First-principles data

crystal; case; functional; remark; result
low-cristobalite SiO2 (101) facet terminated by single silanols at 4.9/nm²; "surface O atom (bonded to H and Si, and to Hf of the adsorbate; level with the adsorbate-free surface's top heavy atom) beside the adsorbed product of the step O-Hf(NEtMe)3* + H2S → O-Hf(NEtMe)2(SH)* + HNEtMe (earlier: Hf(NEtMe)4 binds at O-H and loses NEtMe as HNEtMe), coverage 0.61 per nm²"; r2SCAN+rVV10; the product may have lower forms; "oxygen–hydrogen bond length 0.97 angstrom; oxygen–silicon bond length 1.65 angstrom; distance from surface O to the bonded Hf atom of the adsorbate 2.49 angstrom"
amorphous Ta2O5 bearing 4.7 OH groups per square nanometer; "surface O atom (bonded to H and Ta, and to Hf of the adsorbate; 1.9 Å below the adsorbate-free surface's top heavy atom) beside intact adsorbed HfCl4, coverage 0.79 per nm²"; r2SCAN+rVV10; "one small patch, and a learned potential made the glass; the surface is metastable, as it has a lower form"; "oxygen–hydrogen bond length 0.96 angstrom; oxygen–tantalum bond length 2.12 angstrom; distance from surface O to the bonded Hf atom of the adsorbate 2.13 angstrom"
hydroxylated anatase TiO2(001), with 4.7 terminal OH per nm²; "surface O atom (bonded to H and Ti, and to Hf of the adsorbate; 0.3 Å above the adsorbate-free surface's top heavy atom) beside intact adsorbed HfF4, coverage 0.78 per nm²"; r2SCAN+rVV10; the real surface's full reconstruction is left out; "oxygen–hydrogen bond length 0.96 angstrom; oxygen–titanium bond length 1.99 angstrom; distance from surface O to the bonded Hf atom of the adsorbate 2.16 angstrom"
hydroxylated monoclinic HfO2(001), with 7.6 bridging OH per nm²; "surface O atom (bonded to H and 2 Hf, and to Al of the adsorbate; 0.1 Å above the adsorbate-free surface's top heavy atom) beside the adsorbed product of the step O-H* + AlMe2Cl → O-AlMeCl* + CH4, coverage 0.95 per nm²"; r2SCAN+rVV10; the product may have lower forms; "oxygen–hydrogen bond length 0.96 angstrom; smallest bond length d(O–Hf) 2.17 angstrom; maximum O–Hf bond length 2.31 angstrom; distance from surface O to the bonded Al atom of the adsorbate 1.98 angstrom"